Computed values

Cs₂PtC₂(112̄0) slab in P3̄m1, no. 164, thickness t = 5.8 Å | MACE-MPA-0 (machine-learned potential) | surface energy γ 0.1 J m-2
Ni₂Cu₃(001) slab in C2/m, no. 12, thickness t = 4.0 Å | MACE-MPA-0 (machine-learned potential) | surface energy γ 2.2 J m-2
PtNiSi₂(100) slab in Pmn2₁, no. 31, thickness t = 3.5 Å | PET-OMat-S (machine-learned potential) | surface energy γ 1.4 J m-2
Si₃CGe₂(100) slab in I4̄m2, no. 119, thickness t = 7.2 Å | DFT-PBE (remark: doubtful: it includes the strain energy of another functional's geometry) | surface energy γ 0.8 J m-2
LaRhGe₃(100) slab in I4mm, no. 107, thickness t = 8.9 Å | MACE-MPA-0 (machine-learned potential) | surface energy γ 0.9 J m-2
NaNbO3 in R3c, (11-20) surface, 10.8 Å film | DFT-PBE (remark: doubtful: it includes the strain energy of another functional's geometry) | surface energy γ 0.8 J m-2
RuCo₂(0001) slab in P3̄m1, no. 164, thickness t = 12.5 Å | DFT-PBE | surface energy γ 2.3 J m-2
TiGe₂O₆(001) slab in C2, no. 5, thickness t = 5.8 Å | RPBE (remark: doubtful: it includes the strain energy of another functional's geometry) | surface energy γ 1.4 J m-2
LiAg₂(0001) slab in P3̄m1, no. 164, thickness t = 6.8 Å | DFT-PBEsol (remark: doubtful: it includes the strain energy of another functional's geometry) | surface energy γ 0.8 J m-2
MgV2O6 in C2/m, (010) surface, 3.5 Å film | DFT-PBE | surface energy γ 0.3 J m-2
Hf₄TiN₅(110) slab in I4/mmm, no. 139, thickness t = 6.7 Å | DFT-PBEsol | surface energy γ 1.6 J m-2
NaO₃Cl(001) slab in P2₁/m, no. 11, thickness t = 18.7 Å | vdW-DF-C09 | surface energy γ 0.3 J m-2